DFT results

Formula, Space group, System, Functional, Remark, Result
LaZnGa2, #166, -, HSE12s, without LO-TO splitting, highest zone-center phonon 201 cm⁻¹
ZrPd5, #65, -, hybrid DFT (HSE06), -, volume 15.7 Å³ per atom
Na2CuAg3Cl6, #5, -, hybrid DFT (HSE06), -, calculated band gap 2.77 eV
Ta4Rh4Ga2BiSb, #82, -, DFT (LDA), doubtful: it includes the strain energy of another functional's geometry, formation energy -0.39 eV per atom
In2Ga2PAs3, #156, -, PET-OMAD-S (machine-learned potential), -, volume 24.8 Å³ per atom
La3AlO, #221, -, mBEEF, -, calculated band gap 0.00 eV
Y2Mn2IrRuGe4, #21, -, DFT (PBEsol), -, energy of mixing from YMnRuGe2 and YMnIrGe2 in the I-4m2 structure -6.146 meV/atom; Poisson's ratio (Hill average) 0.295; longitudinal speed of sound in a polycrystal 5.179 km/s; transverse speed of sound in a polycrystal 2.792 km/s; elastic Debye temperature 362.1 K
TiRuRhAl, #216, -, hybrid DFT (HSE06), -, calculated smallest direct gap 0.558 eV
SrCo2P2, #154, -, DFT (PBEsol), -, lowest optical phonon at the zone centre (negative if imaginary) 117.5 cm⁻¹
CsRbH2S2, #6, +0.75% biaxial strain parallel to (100), hybrid DFT (HSE06), -, lowest optical phonon at the zone centre (negative if imaginary) 32.28 cm⁻¹
LiVO3, #8, -, DFT (PBEsol), -, volume 15.3 Å³ per atom
TiRhCu, #15, +4.5% biaxial strain parallel to (010), BLYP, -, volume 15.7 Å³ per atom
Cs2HgTe, Fm-3m, -, LMBJ, -, calculated smallest direct gap 2.701 eV
Cu5Al, P-62m, -, r2SCAN+SOC, -, formation energy -0.14 eV per atom
Mg5PdSn, #123, -, r2SCAN+SOC, -, density of states within about 0.2 eV of the Fermi level 0.260 states/eV per atom
ScZnAsO, #166, -, DFT (PBEsol), -, bulk modulus 102 GPa
Mg4S3Te, #160, -, LDA+U, -, hole mass (harmonic mean over directions) 0.431 m_e
Sc3PtNi2, #123, -, DFT (r2SCAN), -, density 7.587 g/cm³; mean distance to the nearest neighbour 2.749 Å; lattice constant a 3.193 Å; lattice constant c 9.604 Å; mean distance from the Pt site to its 14 nearest neighbours 2.986 Å
CsAuCdSe2, #67, -, hybrid DFT (HSE06), -, calculated smallest direct gap 3.125 eV
ZrS2, #186, using the VS2 cell parameters, TM, -, density of states within about 0.2 eV of the Fermi level 0.286 states/eV per atom
Na2CuSbS4, #121, -, PET-OMAD-S (machine-learned potential), without LO-TO splitting, highest zone-center phonon 346 cm⁻¹
Ba6Te2S3Se, #5, -, DFT (r2SCAN), -, formation energy -2.29 eV per atom
ZrCu2Sn, P63/mmc, -, DFT (PBEsol), -, elastic constant C33 191.1 GPa; elastic constant C44 66.09 GPa; Poisson's ratio (Hill average) 0.322; longitudinal speed of sound in a polycrystal 4.891 km/s; transverse speed of sound in a polycrystal 2.506 km/s; elastic Debye temperature 328.5 K
NaScIn2Cl6, #146, -, DFT (PBEsol), doubtful, hole mass (harmonic mean over directions) 1.427 m_e